DFT results

BaRh2B2 (001) in I4/mmm, #139
functional: r²SCAN+rVV10
γ_surf: 1.06 J/m^2

LiPb2F5 in C2/m, #12
functional: r²SCAN
D_calc: 7.11 g/cm³
energy above the convex hull of competing phases: 58 meV atom⁻¹
cohesive energy of the solid: 4.10 eV per atom

Cs7Li2(PO4)2 in P-1, #2
functional: GGA-PBE
mean atomic volume: 36.5 Å³ per atom

BaAu2 (10-12) in P6/mmm, #191
functional: GGA-PBE
γ_surf: 0.54 J/m^2

ZrSnSb in Pnma
functional: GGA-PBEsol
formation energy per atom: -0.54 eV per atom

Mn5Fe13Ga7Ge3 in Pmm2, #25
functional: r²SCAN
formation energy per atom: -0.12 eV per atom

MgMoN2 in P6_3/mmc, #194
functional: r²SCAN
B0: 264 GPa

CrVO5 in P4/n, neutral O vacancy, O-rich
functional: r²SCAN+U
formation enthalpy: 1.53 eV

CsBr2F in P-6m2, #187
functional: r²SCAN
r2SCAN electronic dielectric constant: 2.90

Hf4CS (01-12) in R3m, #160
functional: r²SCAN
γ_surf: 2.01 J/m^2

YBiO2Br2 in P2_1/m, #11
functional: r²SCAN
formation energy per atom: -2.25 eV per atom

RbInO (001) in C2/m, #12
functional: HSE06, with the vacuum from r²SCAN+rVV10
HSE06-calculated ionization energy (IE): 2.08 eV
HSE06 electron affinity: 0.91 eV